DFT results

- La3NiRh2In2Sn (Amm2, no. 38), Sn-119 Moessbauer spectrometry: DFT (r2SCAN) isomer shift (IS) at the Sn site relative to CaSnO3 or SnO2 1.79 mm/s, electric quadrupole splitting at the tin nucleus 0.84 mm/s, V_zz(Sn) -9.20 ×10²¹ V/m², asymmetry parameter η of the Sn EFG tensor 0.80